First-principles data

- S in a void of the film (site 2, with 1 Ti and 4 Si as neighbours) at a contact of amorphous Ti0.50Si0.50 on Si, sample 1: HSE06+SOC energy of segregation from the bulk -2.80 eV, ΔSBH for electrons 0.07 eV
- Ge-site Ga impurity in the amorphous overlayer of the Ti₀.₅₀(Si,Ge)0.50/Si₀.₅Ge₀.₅ contact (wide sample #4, site #15, neighbors Ti ×5, Ge ×2, Si ×2): r2SCAN (our DFT code, on VASP's structure) energy of segregation from the bulk -0.55 eV, ΔSBH for electrons 0.001 eV
- oxygen migration along the O–Si⁴⁺–O path in a-SiO₂ (model D, site 60, Si–O–Si angles 127° and 130°): HSE06 (VASP, on relaxed structures, arrangements: 3, test path: True) migration barrier height ΔE_m 2.33 eV
- copper (111) surface with adsorbed O from an O₂ exposure of 10 × 10⁻⁶ Torr·s at 450 K: the mean of r2SCAN and BEEF-vdW (remark: a bulk oxide is more stable; a saddle wasn't confirmed) adsorption energy of the last-adsorbed oxygen atoms -1.55 eV, integral adsorption energy per O atom -1.60 eV
- platinum (111) surface with adsorbed O from an O₂ exposure of 30 × 10⁻⁶ Torr·s at 200 K: kinetic Monte Carlo on BEEF-vdW (VASP) oxygen surface coverage 0.01 ML
- Si⁰–Si²⁺–Ge hop of a single selenium atom, with germanium in place of one oxygen, at the model B Si(001)–SiO₂ boundary (no. 45, Si–Si = 2.33 Å, Si–O–Si = 149°): r2SCAN (VASP, on a learned potential's structure, mesh: 2, spin orbit: False) E_form vs. the atom in crystalline Si 0.64 eV
- oxygen adsorbed on a single atomic layer of cobalt on copper (111) subjected to -4% strain: the mean of r2SCAN and BEEF-vdW adsorption energy ΔE_O at θ = 1/4 ML -2.62 eV, work function shift at 1/4 ML coverage 0.29 eV, E(swapped) − E(unswapped) for the top two layers under oxygen 0.55 eV/atom
- (11-23) grain boundary in Ru with C in hole 2 and its roomy atom taken out and O for its tight atom: DFT (r2SCAN) segregation energy normalised per defect -1.48 eV, grain boundary energy per unit area 0.92 J m⁻², GB excess volume 1.09 Å, area-specific resistance (ASR) 0.988 fΩ m²